Calculations on a surface Si atom (bonded to 4 Si, and to Hf of the adsorbate; 1.6 Å below the adsorbate-free surface's top heavy atom) beside reacted HfCl4 (split into Cl2Hf (on Si) and 2 × Cl (on Si)) on clean (100) surface of silicon with p(2×2) ordering of buckled dimers (coverage 0.85 per nm²) with r2SCAN on r2SCAN+rVV10 geometries (remark: other products may be lower) yield a Si Bader charge (ground state) of -0.28 e and a Bader charge on core-ionised Si, counting the hole's positive charge of -1.43 e.
With r2SCAN on r2SCAN+rVV10 geometries, we obtain for a surface Si atom (bonded to 4 N; 3.6 Å below the adsorbate-free surface's top heavy atom) beside intact adsorbed Hf(NMe2)4 on a-Si₃N₄ with 4.3 NH₂/nm² and 4.3 NH/nm² (coverage 0.86 per nm²) (remark: one small patch, and a learned potential made the glass; the surface is metastable, as it has a lower form; a bond of the surface opens) a Si Bader charge (ground state) of 3.06 e and a Bader charge on core-ionised Si, counting the hole's positive charge of 2.98 e.
Calculations on S on O's site next to interstitial O in alpha-quartz SiO2 (P3221) (charge -2) with r2SCAN meta-GGA yield an atoms-in-molecules (AIM) charge of one silicon atom 0.7 Å from the defect's center of 3.23 e, a ⟨q_Bader⟩ over 2 O atoms at 1.5 Å from the defect centre of -1.62 e, an atoms-in-molecules (AIM) charge of one oxygen atom 1.7 Å from the defect's center of -1.61 e, an atoms-in-molecules (AIM) charge of one oxygen atom 2.3 Å from the defect's center of -1.62 e, an atoms-in-molecules (AIM) charge of one silicon atom 3.0 Å from the defect's center of 3.22 e and an atoms-in-molecules (AIM) charge of one silicon atom 3.1 Å from the defect's center of 3.22 e.